{"formula": "IrCoPt", "sg": "I4mm", "case": "Ni_Ir, substitution level 1/18", "xc": "SOGGA", "remark": "doubtful", "total spin magnetic moment of the cell [Bohr magnetons]": 0.453}
{"formula": "CdSbO3", "sg": "R3", "case": "V_Cd^{0} (site 2 of 2), 30-atom supercell", "xc": "DFT-PBEsol", "remark": "doubtful", "total spin magnetic moment of the cell [Bohr magnetons]": 0.250, "largest atomic spin magnetic moment [Bohr magnetons]": 0.036}
{"formula": "Ga6PAs2Sb3", "sg": "Cm", "case": "V_Ga^{0} (next to 2 As and 2 Sb), 36-atom supercell", "xc": "BEEF-vdW", "remark": "doubtful", "total spin magnetic moment of the cell [Bohr magnetons]": 0.006, "largest atomic spin magnetic moment [Bohr magnetons]": 0.000}
{"formula": "LiCa2AgCl6", "sg": "R3", "case": "Ag_i^{0}, 30-atom supercell", "xc": "PBEsol+SOC", "remark": "doubtful", "total spin magnetic moment of the cell [Bohr magnetons]": 0.126, "largest atomic spin magnetic moment [Bohr magnetons]": 0.031}
{"formula": "RbAuHgS2", "sg": "P-1", "case": "N_S, substitution level 1/12", "xc": "DFT-r2SCAN", "total spin magnetic moment of the cell [Bohr magnetons]": 1, "largest atomic spin magnetic moment [Bohr magnetons]": 0.594}
{"formula": "15R-SiC", "sg": "R3m", "case": "Cr_Si (site 5 of 5), substitution level 1/35", "xc": "HLE17", "total spin magnetic moment of the cell [Bohr magnetons]": 2.01, "largest atomic spin magnetic moment [Bohr magnetons]": 2.483}
{"formula": "K2CaSnO4", "sg": "P2/m", "case": "neutral Ca-on-Sn antisite, 32-atom cell", "xc": "DFT-PBEsol", "total spin magnetic moment of the cell [Bohr magnetons]": 2, "largest atomic spin magnetic moment [Bohr magnetons]": 0.355}
{"formula": "NbAs2", "sg": "C2/m", "case": "Fe_As (8-fold site), substitution level 1/24", "xc": "r²SCAN+rVV10", "total spin magnetic moment of the cell [Bohr magnetons]": 1, "largest atomic spin magnetic moment [Bohr magnetons]": 2.832}
{"formula": "CsPbBr3", "sg": "R-3c", "case": "Bi_Pb, substitution level 1/6", "xc": "DFT-HSE06", "remark": "doubtful", "total spin magnetic moment of the cell [Bohr magnetons]": 0.500, "largest atomic spin magnetic moment [Bohr magnetons]": 0.117}
{"formula": "Hg3Zn5S7Se", "sg": "P3m1", "case": "V_Zn^{0} (site 5 of 5), 48-atom supercell", "xc": "DFT-PBEsol", "remark": "doubtful: the moment doesn't fit the electron count, so bands are partly filled on this k-mesh", "total spin magnetic moment of the cell [Bohr magnetons]": 0.536, "largest atomic spin magnetic moment [Bohr magnetons]": 0.057}
{"formula": "InGa2AlSb4", "sg": "P-4m2", "case": "neutral Ga vacancy, 32-atom cell", "xc": "DFT-PBEsol", "remark": "doubtful", "total spin magnetic moment of the cell [Bohr magnetons]": 0.182, "largest atomic spin magnetic moment [Bohr magnetons]": 0.012}
{"formula": "rutile VO2", "case": "Se_O, 6.25% Se substitution", "xc": "DFT-HSE06", "total spin magnetic moment of the cell [Bohr magnetons]": 6, "largest atomic spin magnetic moment [Bohr magnetons]": 1.183}